{"compound": "Fe3B2", "space_group": "P4/mbm, no. 127", "system": "(101) surface plane, 6.3 Å film", "method": "DFT-PBEsol", "DOS within ~0.2 eV of EF [states/eV per atom]": 0.792, "spin polarization near the Fermi level [%]": -26.98, "max. atomic spin moment ms [μ_B]": 2.321}
{"compound": "NiIrO4", "space_group": "P2/c, no. 13", "system": "(001) surface plane, 10.0 Å film", "method": "DFT-PBEsol", "DOS within ~0.2 eV of EF [states/eV per atom]": 0.682, "spin polarization near the Fermi level [%]": -7.30, "max. atomic spin moment ms [μ_B]": 0.346}
{"compound": "Ir2RuSi2", "space_group": "P-3m1, no. 164", "system": "(10-11) surface plane, 11.4 Å film", "method": "WC", "DOS within ~0.2 eV of EF [states/eV per atom]": 0.619}
{"compound": "HfN", "space_group": "P63/mmc, no. 194", "system": "(10-10) surface plane, 10.8 Å film", "method": "rev-vdW-DF2", "DOS within ~0.2 eV of EF [states/eV per atom]": 0.378}
{"compound": "Pt3GeBi5", "space_group": "P31m, no. 157", "method": "DFT-HSE06", "remark": "doubtful", "DOS within ~0.2 eV of EF [states/eV per atom]": 0.428}
{"compound": "AgAuMg2", "system": "(110) slab, about 9 Å thick, with Cd for the outermost Ag", "method": "DFT-HSE06", "remark": "doubtful", "DOS within ~0.2 eV of EF [states/eV per atom]": 0.274}
{"compound": "Rh3Ru", "space_group": "P63/mmc, no. 194", "system": "(0001) surface plane, 4.3 Å film", "method": "DFT-HSE06", "remark": "doubtful", "DOS within ~0.2 eV of EF [states/eV per atom]": 1.062}
{"compound": "Al3AgFe2", "space_group": "P4/mmm, no. 123", "system": "(110) surface plane, 8.1 Å film", "method": "DFT-HSE06", "DOS within ~0.2 eV of EF [states/eV per atom]": 0.234, "max. atomic spin moment ms [μ_B]": 2.773}